Calculated properties

[r2SCAN+rVV10] Si0.5Ge0.5(100)-(2×1), with one Cl on each dimer atom, etch step (*Ge)2SiCl2 → the surface without it + SiCl2(g) (SiCl2 leaving; once the site has reacted with 1 Cl2), at the Si that starts bonded to Cl at 2.03, Cl at 2.09, Ge at 2.37 and Ge at 2.43 Å, whose 2.37 Å bond breaks, whose 2.43 Å bond breaks, 1.22 nm² cell (remark: includes the strain of a crowded layer; one random arrangement of the alloy): zero-point correction to the reaction energy (to the separated products) = -0.09 eV
[r2SCAN+rVV10] Ta3N5 (amorphous), reaction Ta-N + H2S → Ta-SH + H-N of one molecule with one Ta-N bond, at one 2.01 Å bond picked for a low transition state and as typical, with the attacked Ta bonded to 5 N, and the leaving N to 3 Ta at angles of 101° and 141° to the bond (remark: a learned potential made the glass; other bonds change too; the molecule falls apart with no barrier; the attacked bond doesn't fully break; includes a lasting rearrangement of the glass): zero-point correction to the reaction energy (from the free gas and the empty glass) = 0.19 eV